DFT results

crystal, symmetry, system, method, N(E) within ~0.2 eV of E_F [states/eV per atom]
Ti5WRu6, Immm, "(001) surface, 19.4 Å film", GGA-PBEsol, 0.613